{"compound": "ordered Zr0.25Ti0.75Si2", "space_group": "Amm2", "system": "neutral silicon vacancy (next to 2 Si, 4 Ti and 2 Zr), 36-atom cell", "method": "DFT (r2SCAN)", "average nearest-neighbor outward relaxation at the defect site [Å]": -0.063, "largest atomic shift in the host crystal [Å]": 0.510}
{"compound": "MnFe6", "space_group": "C2/m", "system": "(100) surface plane, 13.3 Å film", "method": "DFT (PBE)", "net magnetic moment μ [μB/atom]": 2.15}